Calculated properties

| formula | symmetry | system | theory | lowest optical phonon at the zone centre (negative if imaginary) [cm⁻¹] |
|---|---|---|---|---|
| monoclinic In$_3$BN$_4$ | Pm, monoclinic | - | PBE | -484.3 |
| GeSSe | - | isolated sheet, +1.5% biaxial strain in its plane | PBE | 127.5 |
| tetragonal KLaHf$_2$Se$_6$ | P4/mmm, tetragonal | - | PBEsol | -83.07 |
| orthorhombic ordered W$_{0.5}$Mo$_{0.5}$ | Cmmm, orthorhombic | -4.5% biaxial strain in the (001) plane | PBE | 137.7 |
| orthorhombic ordered In$_{0.5}$Ga$_{0.5}$N | Pmc2$_1$, orthorhombic | +1.5% uniaxial strain along [010], other dimensions held | GFN1-xTB (tight binding) | 68.98 |
| monoclinic HfTaNbN$_3$ | Cm, monoclinic | - | MACE-MPA-0 (machine-learned potential) | 105.6 |
| tetragonal ordered In$_{0.5}$Al$_{0.5}$P | P$\bar{4}$m2, tetragonal | - | PET-OMAD-S+D3(BJ) (machine-learned potential) | 83.78 |
| Sn2Ge5C | R3m | - | LDA | 44.99 |
| YAl3O6 | R3 | -3.6% uniaxial strain along [0001] | MACE-MPA-0 (machine-learned potential) | 150.0 |
| Cs2HfPCl | P-6m2, No. 187 | - | PET-OMat-S (machine-learned potential) | 19.69 |
| orthorhombic In$_3$AsSb$_2$ | Imm2, orthorhombic | - | PBE | 40.04 |
| trigonal ZrSSe | P3m1, trigonal | - | PBE+D3(BJ) | 113.4 |